PBEsol on HSE06 geometries run on ferroelectric orthorhombic hafnium dioxide, Oᵢ defect, charge -1, spin 1/2, about C1 symmetry, nucleus: O with 3 Hf at 2.03 to 2.18 Å, 2.37 Å from the atom with the most spin (remark: this charge is never the stable one; the electron may be partly the host's own) finished: a_iso(¹⁷O) = -2.96 MHz, ¹⁷O anisotropic hfi parameter (A∥ − a)/2 = -3.73 MHz, nuclear quadrupole coupling constant of ¹⁷O = 0.97 MHz, net spin within the atom's Voronoi cell = 0.022 electrons
DFT-HSE06 run on alpha-quartz SiO2 [P3221], B on Si's site next to Sn on Si's site, charge 0, spin 1/2, about C1 symmetry, nucleus: O with 1 B at 1.49 Å and 1 Si at 1.65 Å, 2.1 Å from the atom with the most spin finished: a_iso(¹⁷O) = -40.0 MHz, ¹⁷O anisotropic hfi parameter (A∥ − a)/2 = -72.6 MHz, nuclear quadrupole coupling constant of ¹⁷O = 8.38 MHz, ηQ = 0.48, net spin within the atom's Voronoi cell = 0.435 electrons, spin-up minus spin-down s occupation in the atom's PAW sphere = 0.008 electrons